Simulation summary

According to PBE0-D3(BJ)//ωB97X-D3(BJ), Ca⁺ formation with allyl radical loss by electron impact in the gas phase (e + Ca(C3H5) → Ca⁺ + C3H5 + 2e) (remark: not checked against measurements) has a thermochemical onset at 0 K of 7.65 eV. At the B2GP-PLYP-D3(BJ)//ωB97X-D3(BJ) level, dissociative ionization of gaseous AuCl(N2) to AuCl⁺ + N2 + 2e⁻ by electron impact (remark: not checked against measurements) shows a thermochemical onset at 0 K of 11.67 eV. At the CCSD(T)//ωB97X-D3(BJ) level, the gas-phase dissociative electron attachment e⁻ + AlMe(OEt) → Al(OEt) + CH3⁻ (remark: not checked against measurements) shows a thermochemical onset at 0 K of 1.28 eV. According to CCSD(T)//ωB97X-D3(BJ), the gas-phase reaction e + SbCl2Br → SbCl2 + Br⁺ + 2e (remark: not checked against measurements) has a thermochemical onset at 0 K of 14.44 eV. According to B2GP-PLYP-D3(BJ)//ωB97X-D3(BJ), the gas-phase dissociative electron attachment e⁻ + Sc(SiMe3)Cl2 → ScCl2⁻ + SiMe3 (remark: not checked against measurements) has a thermochemical onset at 0 K of 0.81 eV. At the B2GP-PLYP-D3(BJ)//ωB97X-D3(BJ) level, gas-phase NH2⁺ formation via e⁻ + Co(NH2)2 → Co(NH2) + NH2⁺ + 2e⁻ (remark: not checked against measurements) shows a thermochemical onset at 0 K of 14.84 eV. At the r2SCAN-D4//ωB97X-D3(BJ) level, the gas-phase dissociative ionization e⁻ + Ir(thd)(CO)2 → Ir(CO)2⁺ + thd + 2 e⁻ (thd: 2,2,6,6-tetramethyl-3,5-heptanedionato) (remark: not checked against measurements; a ground state's spin is unsure) shows a thermochemical onset at 0 K of 13.31 eV. At the r2SCAN-D4//ωB97X-D3(BJ) level, the gas-phase dissociative ionization e⁻ + P(O)H → PO⁺ + H + 2 e⁻ (remark: not checked against measurements) shows a thermochemical onset at 0 K of 11.30 eV. According to B2GP-PLYP-D3(BJ)//ωB97X-D3(BJ), the gas-phase dissociative ionization e⁻ + BH2(OEt) → BH2⁺ + OEt + 2 e⁻ (remark: not checked against measurements; a structure keeps a stray imaginary mode) has a thermochemical onset at 0 K of 14.16 eV. At the ωB97M-V//ωB97X-D3(BJ) level, the gas-phase ion-pair formation e⁻ + Ni(CO)(CNMe) → Ni(CO)⁺ + CNMe⁻ (as loosely held pieces) + e⁻ (CNMe: methyl isocyanide) (remark: not checked against measurements; unsure, as CCSD(T) disagrees; the double hybrid and the other functionals disagree) shows a thermochemical onset at 0 K of 9.24 eV. According to CCSD(T)//ωB97X-D3(BJ), electron-impact ion-pair formation from gas-phase InH2F giving InHF⁺ and H⁻ (remark: not checked against measurements) has a thermochemical onset at 0 K of 9.91 eV. At the r2SCAN-D4//ωB97X-D3(BJ) level, the gas-phase ion-pair formation e⁻ + Sn(nBu)Cl3 → Sn(nBu)Cl2⁺ + Cl⁻ + e⁻ (remark: not checked against measurements) shows a thermochemical onset at 0 K of 7.46 eV. According to CCSD(T)//ωB97X-D3(BJ), the gas-phase ion-pair formation e⁻ + AlBr2I → AlBrI⁺ + Br⁻ + e⁻ (remark: not checked against measurements) has a thermochemical onset at 0 K of 8.23 eV. According to CCSD(T)//ωB97X-D3(BJ), the gas-phase dissociative electron attachment e⁻ + AsCl2(OEt) → AsCl2 + OEt⁻ (remark: not checked against measurements) has a thermochemical onset at 0 K of 1.63 eV. According to CCSD(T)//ωB97X-D3(BJ), the gas-phase dissociative ionization e⁻ + MoMeF2 → MoF2⁺ + CH3 + 2 e⁻ (remark: not checked against measurements) has a thermochemical onset at 0 K of 11.45 eV. At the CCSD(T)//ωB97X-D3(BJ) level, the gas-phase dissociative ionization e⁻ + WHCl2 → WCl2 + H⁺ + 2 e⁻ (remark: not checked against measurements; a ground state's spin is unsure) shows a thermochemical onset at 0 K of 16.55 eV. At the PBE0-D3(BJ)//ωB97X-D3(BJ) level, the gas-phase reaction e + TaHCl4 → TaHCl3 + Cl⁺ + 2e (remark: not checked against measurements) shows a thermochemical onset at 0 K of 16.97 eV. According to PBE0-D3(BJ)//ωB97X-D3(BJ), the gas-phase dissociative electron attachment e⁻ + SiMe3Br → SiMe2Br⁻ + CH3 (remark: not checked against measurements) has a thermochemical onset at 0 K of 2.27 eV. According to CCSD(T)//ωB97X-D3(BJ), the gas-phase ion-pair formation e⁻ + BH3(NHMe2) → BH2(NHMe2)⁺ + H⁻ + e⁻ (remark: not checked against measurements) has a thermochemical onset at 0 K of 8.86 eV. According to r2SCAN-D4//ωB97X-D3(BJ), the gas-phase dissociative ionization e⁻ + InF2Br → InF2 + Br⁺ + 2 e⁻ (remark: not checked against measurements) has a thermochemical onset at 0 K of 14.90 eV. At the B2GP-PLYP-D3(BJ)//ωB97X-D3(BJ) level, the gas-phase electron–SiHCl3 collision process yielding the SiCl3⁺ fragment ion, a neutral H atom and 2 free electrons (remark: not checked against measurements) shows a thermochemical onset at 0 K of 11.64 eV. According to B2GP-PLYP-D3(BJ)//ωB97X-D3(BJ), dissociative electron attachment to gas-phase SrI2 yielding I⁻ and SrI (remark: not checked against measurements) has a thermochemical onset at 0 K of 0.65 eV. At the r2SCAN-D4//ωB97X-D3(BJ) level, electron-impact ion-pair formation from gas-phase MoHF2 giving MoHF⁺ and F⁻ (remark: not checked against measurements) shows a thermochemical onset at 0 K of 10.78 eV. According to PBE0-D3(BJ)//ωB97X-D3(BJ), the gas-phase electron–AsOI2 collision process yielding the AsOI⁺ fragment ion, a neutral I atom and 2 free electrons (remark: not checked against measurements) has a thermochemical onset at 0 K of 10.21 eV.